At the r2SCAN+rVV10 level, Pb5SeS4 (space group C2/m) shows an electron effective mass m<sub>n</sub>* (density of states) of 0.42 m0, an effective conduction band density of states (300 K) of 6.8e+18 cm^-3, an energy offset of the second conduction band from the first of 1.26 eV, an effective hole mass of 0.16 m0, a density-of-states mass m<sub>d</sub>* for holes of 0.35 m0 and a 300 K effective density of valence-band states N<sub>V</sub> of 5.3e+18 cm^-3.
At the r2SCAN+U level, CaMn<sub>2</sub>O<sub>6</sub> (space group #12) shows an electron effective mass m<sub>n</sub>* (density of states) of 8.6 m0, an effective conduction band density of states (300 K) of 6.3e+20 cm^-3, an E(next same-spin CB) − E(lowest CB) of 0.01 eV, an effective hole mass of 10 m0, a density-of-states mass m<sub>d</sub>* for holes of 10 m0 and a 300 K effective density of valence-band states N<sub>V</sub> of 8.1e+20 cm^-3.